Simulation summary

single Al adatom at an A step (with a square microfacet) of Ir(111) | DFT (PBEsol) (remark: the same calculation in r2SCAN+rVV10 missed its lab check on metal adatoms) | E_ads(step foot) relative to the gas-phase atom (negative = exothermic): -6.193 eV
single Cu atom adsorbed at the B step edge (triangular microfacet) of Ni(111) | RPBE (remark: the same calculation in r2SCAN+rVV10 missed its lab check on metal adatoms) | E_ads(step foot) relative to the gas-phase atom (negative = exothermic): -2.996 eV
single Rh adatom at an A step (with a square microfacet) of Pt(111) | RPBE (remark: the same calculation in r2SCAN+rVV10 missed its lab check on metal adatoms; functionals disagree on its spin) | E_ads(step foot) relative to the gas-phase atom (negative = exothermic): -4.380 eV
single Mn atom adsorbed at the B step edge (triangular microfacet) of Zn(0001) | r2SCAN+rVV10 (remark: this method missed its lab check on metal adatoms; the adatom is metastable, as it's lower once it enters or rearranges the surface) | E_ads(step foot) relative to the gas-phase atom (negative = exothermic): -2.678 eV